Crystal	Space group	Method	Result
Br6 Na1 Pb1 Tl1	P312	DFT (r2SCAN)	D_calc 4.925 g cm⁻³; average nearest-neighbour interatomic distance 2.840 Å; a 7.353 Å; c 6.582 Å; average of the 6 shortest interatomic distances from the Na site 3.048 Å
Ag2 I5 Rb3	Immm	DFT (r2SCAN)	D_calc 4.603 g cm⁻³; average nearest-neighbour interatomic distance 3.219 Å; a 4.593 Å; b-axis lattice constant 6.348 Å; average of the 5 shortest interatomic distances from the Ag site 2.991 Å
Hf2N	Pnnm	DFT (r2SCAN)	D_calc 13.41 g cm⁻³; average nearest-neighbour interatomic distance 2.234 Å; a 5.187 Å; b-axis lattice constant 5.483 Å; c 3.231 Å; minimum distance from Hf to any other atom 2.234 Å
Rh5Sb3	Cmmm	DFT (r2SCAN)	D_calc 11.13 g cm⁻³; average nearest-neighbour interatomic distance 2.671 Å; a 7.308 Å; b-axis lattice constant 8.668 Å; c 4.144 Å; mean radius of the first coordination shell around the antimony site 2.852 Å